Calculated properties

At the r2SCAN on r2SCAN+rVV10 geometries level, the reaction Ti-O + NH3 → Ti-NH2 + H-O of one molecule with one Ti-O bond in non-crystalline SrTiO3 (lowest found in a search over such bonds) (remark: the same calculation in r2SCAN+rVV10 missed its lab check on reaction energies; a learned potential made the glass; the search is unsure in glasses with a metal; the attacked bond doesn't fully break) shows a reaction energy (from the free gas and the empty glass, negative if favourable) of 0.22 eV.
According to rev-vdW-DF2, cleavage of SiH4* into SiH3* and H* on NiSi(111) with Ni/Si termination and 1.9 preadsorbed EtCp per nm² (1.54 nm² cell) (remark: not checked against measurements; an adsorbed state may be short-lived) has a reaction energy (each species adsorbed separately) of -1.16 eV.
According to r2SCAN+rVV10//rev-vdW-DF2, the reaction Pt(CH3)2(cod)* → Pt(CH3)(cod)* + CH3* on Pt(111) (cod: 1,5-cyclooctadiene) (remark: this method puts whole depositions too far uphill) has a reaction energy (each species adsorbed separately) of -0.64 eV.
According to r2SCAN+rVV10, the etch step *RuCl2 + *Cl → RuCl3(g) (the Ru is an adatom, and takes Cl from the terrace) on Ru(10-10) with 1.1 Cl per nm² on its terrace (0.92 nm² cell) (remark: not checked against measurements; its electronic state is in doubt; r2SCAN+rVV10's magnetism here may be an artefact; the open-shell product is less sure) has a reaction energy (to the separated products) of 7.30 eV.
At the r2SCAN+rVV10//rev-vdW-DF2 level, the surface reaction CH3CH(CH2)CH3* → CH3C(CH2)CH3* + H* on aluminum-terminated D023-ZrAl3(110) (remark: not checked against measurements) shows a reaction energy (each species adsorbed separately) of 0.18 eV.
At the r2SCAN+rVV10//rev-vdW-DF2 level, the reaction Ta(CH3O)4(NH2)* → Ta(CH3OH)(CH3O)3(NH)* on N-terminated ε-TaN(10-11) (remark: this method puts whole depositions too far uphill; a bond is so stretched that an adsorbate may be little more than its pieces) shows a reaction energy (each species adsorbed separately) of 0.60 eV.
At the r2SCAN+rVV10//rev-vdW-DF2 level, the splitting of surface-bound SiH3N(CH3)2 into surface-bound SiH2N(CH3)2 and one hydrogen adatom on the molybdenum/silicon-terminated (110) face of tetragonal MoSi2 (remark: not checked against measurements) shows a reaction energy (each species adsorbed separately) of 0.03 eV.
At the optB88-vdW//rev-vdW-DF2 level, the reaction Ru(acac)2(CO)2* → Ru(CH3C(O)CC(CH3)O)(acac)(CO)2* + H* on Al-terminated RuAl(100) (acac: acetylacetonate) (remark: this method puts whole depositions too far uphill; a bond is so stretched that an adsorbate may be little more than its pieces) shows a reaction energy (each species adsorbed separately) of -0.29 eV.
At the RPBE//r2SCAN+rVV10 level, the etch step (*Si)3Si(OH) + OH(g) → Si-O-Si, with the radical bridging the two atoms whose bond has parted (OH• breaking the Si-Si back bond) on Si(111), with one H on each top Si atom (1.15 nm² cell) (remark: not checked against measurements; its electronic state is in doubt) shows a reaction energy (from the separated reactants to the product) of -1.34 eV.
At the ωB97M-V//r2SCAN+rVV10 level, the reaction O-H* + O-SnCl3* → (O)2SnCl2* + HCl (later ligand exchange; following O-H* + SnCl4 → O-SnCl3* + HCl; the grafted Sn is bonded to one O and one OH of the surface) on hydroxylated (110) face of rutile SnO2 with 4.7 terminal OH and 4.7 bridging OH per nm² (1.29 nm² cell) (remark: not checked against measurements; sensitive to the slab's thickness) shows a reaction energy (to the separated products) of 1.31 eV, a reaction energy (to the adsorbed products, before desorption) of 0.83 eV and a desorption energy of the gaseous product of 0.47 eV.
At the r2SCAN+rVV10//rev-vdW-DF2 level, the elementary step Rh(CH2CHCH2)3* + * → Rh(CH2CHCH2)2* + CH2CHCH2* on Rh(100) (remark: this method puts whole depositions too far uphill; a bond is so stretched that an adsorbate may be little more than its pieces) shows a reaction energy (each species adsorbed separately) of -0.87 eV.
At the rev-vdW-DF2 on r2SCAN+rVV10 geometries level, the reaction Hf-O + HBr → Hf-Br + H-O of one molecule with one Hf-O bond in non-crystalline Hf2Si2O5N2 (at one 2.27 Å bond picked as typical, with the attacked Hf bonded to 5 O and 2 N, and the leaving O to 3 Hf at angles of 101° and 106° to the bond) (remark: the same calculation in r2SCAN+rVV10 missed its lab check on reaction energies; a learned potential made the glass; other bonds change too; the search is unsure in glasses with a metal; the molecule falls apart with no barrier; the attacked bond doesn't fully break) shows a reaction energy (from the free gas and the empty glass, negative if favourable) of 2.13 eV.